Calculated properties

We ran LAK on r2SCAN geometries on an In atom (bonded to 5 O; to 6 O without the defect; 2.04 Å from the defect) at an O vacancy (charge +2; the missing O was bonded to 3 In; nearest metals In at 2.0 Å, In at 2.0 Å, In at 2.2 Å, In at 3.4 Å and In at 3.4 Å) in a-In-Zn-O (cation ratio In:Zn = 2:1) (remark: such values missed their lab check, which had only other elements; a learned potential made the glass) and found that its indium-115 quadrupolar coupling C_Q is -115 MHz.
We ran r²SCAN on an In atom (bonded to 4 O; to 5 O without the defect; 2.41 Å from the defect) at interstitial H (charge +1; as a hydroxyl; nearest metals In at 2.4 Å, In at 2.4 Å, In at 3.0 Å, Ga at 3.1 Å and Ga at 3.1 Å) in a-In-Ga-O (cation ratio In:Ga = 2:1) (remark: such values missed their lab check, which had only other elements; a learned potential made the glass; the sign means little, as η is near 1) and found that its indium-115 quadrupolar coupling C_Q is 295 MHz and its η (EFG) is 0.99.
When an In atom (bonded to 6 O; 3.09 Å from the defect) at an O vacancy with one H 3.4 Å away (charge -1; as H on metal; the missing O was bonded to 2 In, 1 Ga and 1 Zn; the metals nearest to the vacant site are In at 1.9 Å, In at 1.9 Å, In at 2.5 Å, Zn at 2.5 Å and Ga at 3.3 Å) in amorphous In-Ga-Zn oxide (In:Ga:Zn = 3:1:1) is calculated with HSE06 on r2SCAN geometries (remark: such values missed their lab check, which had only other elements; a learned potential made the glass; metals trap two of the electrons, and in HSE06 such forms are almost never as stable as charge +1), the indium-115 quadrupolar coupling C_Q is 293 MHz.
We ran HSE06 on r2SCAN geometries on an In atom (bonded to 5 O at 2.07 to 2.56 Å) in a-In–Ga–Zn–O with cation ratio In:Ga:Zn = 10:1:1 (defect-free, quenched sample 5) (remark: such values missed their lab check, which had only other elements; a learned potential made the glass) and found that its indium-115 quadrupolar coupling C_Q is 249 MHz.
We ran HSE06 on r2SCAN geometries on an In atom (bonded to 6 O at 2.13 to 2.43 Å) in a-In-Zn-O (cation ratio In:Zn = 5:1) (defect-free, quenched sample 3) (remark: such values missed their lab check, which had only other elements; a learned potential made the glass) and found that its indium-115 quadrupolar coupling C_Q is 182 MHz.
When an In atom (bonded to 6 O and 1 H; to 6 O without the defect; 2.15 Å from the defect) at interstitial H (charge -1; as H on metal; nearest metals In at 1.8 Å, In at 2.1 Å, In at 2.3 Å, In at 2.8 Å and In at 3.5 Å) in a-In-Ga-O (cation ratio In:Ga = 3:1) is calculated with r²SCAN (remark: such values missed their lab check, which had only other elements; a learned potential made the glass; usually not the lowest form at this charge), the indium-115 quadrupolar coupling C_Q is -321 MHz and the η (EFG) is 0.34.
We ran r²SCAN on an In atom (neighbours O at 2.04, 2.07, 2.11 and 2.21 Å; H at 1.85 Å; nearest metal Ga at 3.16 Å; 1.85 Å from the defect) at an O vacancy holding two H (charge 0; as two H on metals; the missing O was bonded to 1 In and 2 Ga; nearest metals Ga at 2.0 Å, In at 2.1 Å, Ga at 2.5 Å, In at 3.0 Å and Ga at 3.4 Å) in amorphous In-Ga-Zn oxide (In:Ga:Zn = 2:3:1) (remark: such values missed their lab check, which had only other elements; a learned potential made the glass) and found that its indium-115 quadrupolar coupling C_Q is -210 MHz and its η (EFG) is 0.47.
When an In atom (bonded to 6 O; 2.77 Å from the defect) at interstitial H (charge +1; as a hydroxyl; nearest metals Ga at 2.5 Å, In at 2.6 Å, In at 2.7 Å, In at 2.8 Å and In at 2.8 Å) in amorphous In-Ga-Zn oxide (In:Ga:Zn = 3:2:1) is calculated with HSE06 on r2SCAN geometries (remark: such values missed their lab check, which had only other elements; a learned potential made the glass), the indium-115 quadrupolar coupling C_Q is -194 MHz.